First-principles data

The V_O defect in m-HfO2 (O site type: 3 × Hf at mean 2.08 Å, spin polarization 0 μB at q = +2 and 1 μB at q = +1) was studied in HSE06 + one-dimensional multiphonon theory (remark: other routes probably dominate; such values missed their lab check badly, and real capture can be far faster), where its direct nonradiative multiphonon electron capture cross section at T = 300 K, initial charge state +2 equals 4.1e-16 cm², its direct nonradiative multiphonon electron capture cross section at T = 150 K, initial charge state +2 equals 2.7e-16 cm², its direct nonradiative multiphonon electron capture cross section at T = 450 K, initial charge state +2 equals 6.4e-16 cm², its electron trapping coefficient at 300 K via direct multiphonon emission, trap charge state +2 prior to capture equals 3.9e-09 cm³/s and its local Arrhenius activation energy of the electron-capture cross-section σ_n at about 300 K, trap charge +2 before capture equals 0.03 eV.